Calculated properties

At the r2SCAN+rVV10 level, the band of the Si-O stretch of OH bonded to Si (mixed with the bend of OH bonded to Si; motion of the slab's own bonds; one mode per cell) at the reacting site before the step Hf-O-H* + SiH3(NiPr2) → Hf-O-SiH3* + HNiPr2 (earlier: HfCl4 binds at O-H and loses Cl as HCl, then H2O replaces the grafted group's Cl with OH, releasing HCl (three times)) on α-cristobalite SiO2(101) surface with 4.9 single silanol groups per nm² (supercell cross-section 1.6 nm²) shows a mean length of the stretching bonds of 1.614 Å, a Cartesian force constant between the bond's two atoms (along the bond) of 28.0 eV/Å² and a share of the named motion in the band of 49 %.